First-principles data

formula  symmetry  case  theory  shortest interatomic distance to Mn at the core in charge state +1 [angstrom]  Löwdin charge on Mn at the dislocation core in charge state +1 [e]  Hirshfeld magnetic moment of Mn at the dislocation core in charge state +1 [μB]  core-centre distance of the minimum-energy site, charge +1 [angstrom]  excess Voronoi volume of its most stable site in the clean dislocation core, for charge state +1 [%]
AlAs  F-43m, cubic  Mn substituting for Al at the As core of the full 60° dislocation, Burgers vector 1/2⟨110⟩, line along ⟨110⟩, glide plane (111), core structure: glide set, with a 5/7 ring and a single period, one defect per 16.1 Å of line  r²SCAN  2.52  1.08  4.41  3.0  0.1